Compound, Space group, Method, Shear modulus [GPa], Young's modulus [GPa]
L12 Mn3Ir, -, r2SCAN meta-GGA, 94, 231
Mg3MoN4, "C2, #5", r2SCAN meta-GGA, 103, 252
BaIn2Te2Se2, "Cccm, #66", r²SCAN+rVV10, 16, 40
HfNbMn3Fe, "P63mc, #186", r2SCAN meta-GGA, 88, 211
FeAlB, "Cmcm, #63", r2SCAN meta-GGA, 108, 270
silicon pyrophosphate, "C2/c, #15", r2SCAN meta-GGA, 53, 138
thorium sesquiselenide, "Pnma, #62", r2SCAN meta-GGA, 40, 102
Cr2UO6, "P-31m, #162", r2SCAN meta-GGA, 87, 231
TiNbC2, "R-3m, #166", r2SCAN meta-GGA, 210, 507
MnFeV2O8, "P1, #1", r²SCAN+U, 91, 233
Na2GeIrO6, "P21/c, #14", r2SCAN meta-GGA, 99, 248
Sc4TiMn2Ni, "R-3m, #166", r2SCAN meta-GGA, 40, 102
ScOs2As, "Fm-3m, #225", r²SCAN+rVV10, 71, 193
full-Heusler Mn2VSi, -, r2SCAN meta-GGA, 144, 363
LiCaCu3Os3O12, "R-3, #148", r²SCAN+U, 83, 216
Sc2FeCoRu2Sb2, P-4m2, r2SCAN meta-GGA, 95, 240
Cd2Zn5Fe2S10, "P-4, #81", r²SCAN+rVV10, 24, 62
LaMn3V4O12, "Im-3, #204", r²SCAN+U, 95, 249
Mn5FeGe3, P63/mcm, r2SCAN meta-GGA, 46, 119
Cu3FeGaRh3O9, P3m1, r²SCAN+U, 51, 139
V3FeCoPd2Zn, P4mm, r2SCAN meta-GGA, 77, 200
BaCu5As3, Cmcm, r2SCAN meta-GGA, 38, 100
Nb2Mn3Te, "C2, #5", r2SCAN meta-GGA, 94, 225
MnTh2CN2, "Immm, #71", r2SCAN meta-GGA, 108, 271
Gd3In5O12, "P31m, #157", r2SCAN meta-GGA, 58, 154
KVTe2, Cmcm, r2SCAN meta-GGA, 18, 47
LiFe2Pd3Al6, "C2/m, #12", r2SCAN meta-GGA, 75, 189
P3N5, P21/c, r2SCAN meta-GGA, 95, 218
N-phase sodium niobate, -, r2SCAN meta-GGA, 53, 138
Fe9F31, P1, r²SCAN+U, 32, 74
Nb6Mn6Zn2GeSi3, "P-6, #174", r2SCAN meta-GGA, 93, 230
NiPd4Au6, "C2/m, #12", DFT (PBEsol), 49, 136